Ta3WMo2 [Cmmm]
functional: PBEsol
mean atomic volume: 16.4 A^3/atom

Y₄NiPd₃As₄ [No. 6]
functional: r2SCAN
mean atomic volume: 18.8 A^3/atom

VMoTaO₆ [No. 113]
functional: r2SCAN
mean atomic volume: 10.8 A^3/atom

Zr₃RuRh₂ [No. 164]
functional: PBEsol
mean atomic volume: 17.1 A^3/atom